First-principles data

TaV2O6 (Amm2) by r2SCAN+U => total magnetic moment per atom 0.33 μB/atom
GaCrSnO6 (P42nm) by r2SCAN+U => total magnetic moment per atom 0.11 μB/atom
C9H6CoN6O2 (C2/m) by r2SCAN+rVV10 => total magnetic moment per atom 0.12 μB/atom
C16H6Cu2N16 (P21/c) by r2SCAN+rVV10 => total magnetic moment per atom 0.00 μB/atom
Mg3MoN3 (Cmcm) by r2SCAN => total magnetic moment per atom 0.00 μB/atom
Ba4Y2Fe2O11 (Pmc21) by r2SCAN+U => total magnetic moment per atom 0.00 μB/atom
Mn2Br3F (C2/m) by r2SCAN+U+rVV10 => total magnetic moment per atom 0.00 μB/atom
FeNb2Se6 (C2/m) by r2SCAN+rVV10 => total magnetic moment per atom 0.00 μB/atom
CoPO3F·3H2O (P-1) by r2SCAN+U+rVV10 => total magnetic moment per atom 0.00 μB/atom
Ni2GaO4 (Fd-3m) by r2SCAN+U => total magnetic moment per atom 0.43 μB/atom
Ba2CuF6 (Cmce) by r2SCAN => total magnetic moment per atom 0.11 μB/atom
Sc3Te (Cmcm) by r2SCAN => total magnetic moment per atom 0.25 μB/atom
Sr2La2Cr3MoO12 (C2/m) by r2SCAN+U => total magnetic moment per atom 0.10 μB/atom
MgV2O4 (I41/a) by r2SCAN+U => total magnetic moment per atom 0.00 μB/atom
V5P3 (P63/mcm) by r2SCAN => total magnetic moment per atom 0.01 μB/atom
YbSiTe3 (R-3) by r2SCAN+rVV10 => total magnetic moment per atom 0.00 μB/atom
Ba2Al (I4/mmm) by r2SCAN+rVV10 => total magnetic moment per atom 0.00 μB/atom
PdCrSe4 (C2/m) by r2SCAN+rVV10 => total magnetic moment per atom 0.00 μB/atom
CrTa3(PO4)6 (R3) by r2SCAN+U => total magnetic moment per atom 0.09 μB/atom
A-site-ordered perovskite YCu3Mn4O12 by r2SCAN+U => total magnetic moment per atom 0.50 μB/atom; vs measured: saturation moment per atom 0.47 μB (distorted perovskite, NaMn7O12 type, 4.2 K, magnetisation isotherms)
Ba2Mn2As2O (C2/m) by r2SCAN => total magnetic moment per atom 0.00 μB/atom
Ti2FeSi2 (C2/m) by r2SCAN => total magnetic moment per atom 0.00 μB/atom
NiNb2O6 (Pbcn) by r2SCAN+U => total magnetic moment per atom 0.22 μB/atom
Ni3Tl2S2 (R-3m) by r2SCAN => total magnetic moment per atom 0.06 μB/atom
CuMn2O4 (I41/amd) by r2SCAN => total magnetic moment per atom 0.00 μB/atom
NaAg2IrBr8 (P-1) by r2SCAN+rVV10 => total magnetic moment per atom 0.00 μB/atom
SrEuI2F2 (P4mm) by r2SCAN+rVV10 => total magnetic moment per atom 1.17 μB/atom
Tl3Cr2O8 (R-3m) by r2SCAN+rVV10 => total magnetic moment per atom 0.00 μB/atom
CoO2 (C2/m) by r2SCAN+U+rVV10 => total magnetic moment per atom 0.00 μB/atom
6H-perovskite Ba3NiIr2O9 by r2SCAN+U => total magnetic moment per atom 0.40 μB/atom
Ba2Cu3O5 (Cmmm) by r2SCAN => total magnetic moment per atom 0.00 μB/atom
Mn2SnS4 (Cmmm) by r2SCAN => total magnetic moment per atom 0.00 μB/atom